| formula | case | functional | remark | lower end of the estimated range of log10 of the TiN(100) versus SiO2 uptake-rate ratio at 550 °C | upper-bound log10 uptake-rate ratio TiN(100)/SiO2 at 550 °C |
|---|---|---|---|---|---|
| bare TiN(100) versus amorphous SiO2 with 4.1 OH per nm² | initial uptake of MoOCl4 after the inhibitor pyridine (100 Pa; a layer with a one-molecule gap in each cell wherever it stays), precursor at 10 Pa | transition-state theory on r2SCAN+rVV10 (no better than guessing on published processes) | this method missed its lab check on sticking probabilities; first steps on ideal surfaces, not a film's selectivity; one patch of a glass that a learned potential made; the limits are for a further step that takes 1 s or no time; the slab has a lower form; this approach missed its lab check on selectivity; uptake on TiN(100) may be too high | -0.1 | 2.3 |